Calculated properties

compound & case & method & remark & result \\
\hline
InGaZnO4 in the amorphous state & Zn atom (with a share of the trapped electrons; neighbours O at 1.91, 2.04 and 2.12 Å; nearest metal In at 2.48 Å; 2.24 Å from the defect) at interstitial H (charge -1; as a hydroxyl; nearest metals Zn at 2.2 Å, Zn at 2.4 Å, In at 2.8 Å, Ga at 2.9 Å and Zn at 3.1 Å) & HSE06 ΔSCF on r2SCAN geometries & not checked against measurements; a learned potential made the glass; metals trap two of the electrons, and in HSE06 such forms are almost never as stable as charge +1; includes a lasting rearrangement of the glass; without the cell's charged background, about 0.2 eV higher per unit of positive charge & zinc 2p core-level binding energy minus its mean value in the film without defects -0.05 eV \\
amorphous In-Zn-O with In:Zn = 1:3 & metal atom (of those within 4 Å) whose 1s level changes most at interstitial H (charge +1) & HSE06 ΔSCF on r2SCAN geometries & not checked against measurements; a learned potential made the glass; without the cell's charged background, about 0.2 eV higher per unit of positive charge; some sites include a lasting rearrangement of the glass & average Zn 2p chemical shift at 15 zinc sites from the mean zinc binding energy in the defect-free film 0.20 eV; minimum Zn 2p core-level binding-energy shift over 15 Zn sites (relative to the Zn mean in the defect-free film) -0.35 eV; Zn 2p core-level binding energy shift relative to the Zn average in the defect-free film (maximum over 15 sites where the atom is Zn) 1.02 eV \\